Calculated properties

one-shot HSE06 on r²SCAN+rVV10 orbitals and geometries run on unsupported (001) nanosheet comprising 6 cationic layers of orthorhombic Pca21-ZrO2, polar axis c, with 3 H2O taken up on each face per 27 Å² cell, faces named by its polarization as cut (remark: not checked against measurements) finished: energy of the uncleaved crystal above the bulk monoclinic phase (space group P21/c) = 62.4 meV per cation
r²SCAN+rVV10 run on a free-standing (101) film of 8 cation layers cut from polar orthorhombic (Pca21) HfO2, polar axis c, with 2 × (OH⁻ added on the positive face and H⁺ added on the negative face) per 36 Å² cell (remark: not checked against measurements) finished: energy of the uncleaved crystal above the bulk monoclinic phase (space group P21/c) = 44.8 meV per cation